Computed values

Within LAK on r2SCAN geometries, an O atom (bonded to 2 Ga and 1 Zn at 1.81 to 1.97 Å) in amorphous 1:1:2 indium-gallium-zinc oxide (pristine structure from quench run 8) (remark: such values missed their lab check; a learned potential made the glass) is found to have a quadrupole coupling C_Q of ¹⁷O of 4.45 MHz. An O atom (bonded to 1 In and 2 Ga; 2.29 Å from the defect) at interstitial H (charge -1; as a hydroxyl; nearest metals Ga at 2.4 Å, Ga at 2.7 Å, In at 2.7 Å, Ga at 2.8 Å and In at 3.2 Å) in amorphous ternary oxide containing indium and gallium in a mole ratio of 1 to 5 was studied in DFT (r2SCAN) (remark: not checked against measurements; a learned potential made the glass; it may ionize in a larger cell; metals trap two of the electrons, and in HSE06 such forms are almost never as stable as charge +1; without the cell's charged background, about 0.2 eV higher per unit of positive charge; with the core hole its sign may differ), where its initial-state O 1s binding-energy shift (relative to its element's mean in the defect-free film) equals -0.07 eV and its initial-state O 1s binding-energy shift (relative to the same atom without the defect) equals 0.01 eV. Within optB88-vdW//rev-vdW-DF2, the reaction Ni(EtCp)2(g) + SiH3N(CH3)2(g) → NiSi(s) + 2 cyclo[C(CHCH3)CHCHCHCH](g) + CH3NCH2(g) + 3 H2(g) (remark: this method missed its lab check, putting depositions too far uphill) is found to have an electronic reaction energy of 1.81 eV, a reaction free energy with each gas at 1 bar (200 °C) of -1.24 eV, a reaction free energy with each gas at 1 bar (300 °C) of -1.77 eV and a reaction free energy with each gas at 1 bar (400 °C) of -2.30 eV. the (22-43)[1-100] symmetric tilt grain boundary in hcp Hf was studied in PBEsol + Landauer transport (remark: the same calculation in r2SCAN missed its lab check), where its specific resistance equals 2.39 fΩ m², its mean electron reflection probability equals 56.1 % and its Landauer conductance per area equals 0.2343 ×10¹⁵ S/m². Within DD-r2SCAN, a carbon-on-oxygen substitution in monoclinic ZrO₂ (O site with Zr coordination number 4 and average bond distance 2.21 Å, supercell moment 1 μB for charge +1, 0 μB for charge 0, metastable atomic arrangement for charge +1) (remark: one charge is never the lowest (negative U)) is found to have a transition level above valence band (+1/0) of 3.32 eV and a transition level below conduction band (+1/0) of 2.69 eV. the aqueous cleavage of the Al-As bond of AlCl2(H2O)-AsH2 (a cluster model of AlAs) by HCl (3 further explicit waters, etchant at 1 mol/L, its parts already together, a path on which the metal first binds the new group) was studied in r2SCAN-D4/SMD//B3LYP-D4 (remark: this method missed its lab check; the change with temperature is unreliable; the metal has fewer neighbors than in many solids, so may react far more easily than its film; the metal may hold too few waters; ωB97M-V's barriers on metals are below measured ones), where its log10 of the Eyring rate per bond in s⁻¹ (80 °C, 1 mol/L of preassociated etchant) equals 5.5. complex of Ni_Mo and a nearby H adatom in unsupported monolayer 2H-MoS₂ was studied in rev-vdW-DF2 (remark: such values missed their lab check), where its transition level above valence band (-1/-2) equals 2.41 eV, its transition level below conduction band (-1/-2) equals -0.68 eV and its transition level relative to the vacuum level (-1/-2) equals -3.75 eV. Within DFT (PBEsol), the band of the bend of OH bonded to Ga (the higher in wavenumber of 2 such; one mode per cell) at the reacting site before the step O-H* + HfCl4 → O-HfCl3* + HCl on amorphous InGaZnO₄ with 6.9 OH/nm² (in-plane cell area of 1.2 nm²) (remark: such values missed their lab check in r2SCAN+rVV10; one small patch, and a learned potential made the glass) is found to have a harmonic wavenumber of 1018 cm-1.